Computed values

r²SCAN predicts that tetragonal Cs2KTa(O2)4 in No. 121 has a shear modulus μ of 8 GPa and a Young's modulus of 23 GPa. r²SCAN gives trigonal Ti6Al2C in No. 164 a crystal density of 4.23 g/cm^3, a decomposition energy (negative if stable) of 26 meV atom⁻¹, a cohesive energy Ec of 5.24 eV/atom and a density of states at the Fermi level of 0.77 per eV per atom. r²SCAN predicts that the (10-11) surface of hexagonal PdBi in No. 194 has an E_surf of 0.77 J/m^2. r²SCAN gives monoclinic KCuZrTe3 in No. 11 a net magnetic moment μ of 0.00 μB/atom. r²SCAN predicts that monoclinic LaCuS2 in No. 14 has a formation energy of -1.69 eV/atom. r²SCAN predicts that the (011) surface of orthorhombic Ti6TaRh5 in No. 71 has an E_surf of 2.22 J/m^2. r²SCAN gives monoclinic Ag2NiF6 in No. 14 a crystal density of 5.36 g/cm^3, a decomposition energy (negative if stable) of 24 meV atom⁻¹ and a cohesive energy Ec of 3.35 eV/atom. r2SCANh predicts that orthorhombic W2Sb2O9 in No. 60 has a computed VBM–CBM gap of 3.10 eV. HSE predicts that Na2Zn2O3 in P21/c has a computed minimum vertical gap between the valence and conduction bands of 2.70 eV, a crystal density of 4.15 g/cm^3 and a decomposition energy (negative if stable) of 5 meV atom⁻¹. HSE predicts that monoclinic Sr2TmTaO6 in No. 14 has a crystal density of 7.48 g/cm^3 and a decomposition energy (negative if stable) of -45 meV atom⁻¹. the Boltzmann equation for a metal (on r2SCAN's electron-phonon coupling, with PBEsol's spin-orbit correction) gives orthorhombic Y6Mg5Sn in No. 65 an electron λ_mfp (300 K, r2SCAN, any SOC correction applied) of 4.0 nm, a resistivity due to electron-phonon scattering at 300 K of 58.10 micro-ohm cm, an electrical resistivity of a square nanowire 8 nm wide at 300 K (r2SCAN, with any SOC correction) of 61.0 micro-ohm cm, a Drude relaxation time at 300 K (r2SCAN, with any spin-orbit correction) of 11.6 fs, a resistivity along the most resistive direction divided by that along the least resistive (r²SCAN, any spin-orbit correction included) of 1.71 and a minimum over directions of the phonon-limited resistivity ρ at 300 K (r2SCAN, with SOC correction if any) of 45.27 micro-ohm cm. G0W0 from r2SCAN (with r2SCAN's spin-orbit coupling added) gives orthorhombic BaGe2O5 in No. 64 a computed G0W0+SOC direct band gap of 4.63 eV and a computed Eg,dir − Eg (G0W0+SOC) of 0.00 eV.